ZrS$_2$ [R-3m], under biaxial strain of +2% in the (0001) plane, other dimensions fixed by r2SCAN+D3(BJ) -> total energy per atom referenced to zero strain 9.143 meV atom⁻¹, average in-plane stress (tensile positive) 3.155 GPa
TiPtS$_2$Se$_2$ [P-3m1], P = 1.5 GPa by r2SCAN+D3(BJ) -> volume 19.5 Å3/atom